DFT results

At the HSE06 with spin–orbit coupling level, holes in NbVO5 (Pnma) shows a thermoelectric power at 300 K and a carrier density of 1e+18 cm⁻³ of 673 uV/K, a thermoelectric power at 300 K and a carrier density of 1e+19 cm⁻³ of 474 uV/K, a thermoelectric power at 300 K and a carrier density of 1e+20 cm⁻³ of 278 uV/K and a thermoelectric power at 300 K and a carrier density of 1e+21 cm⁻³ of 100 uV/K.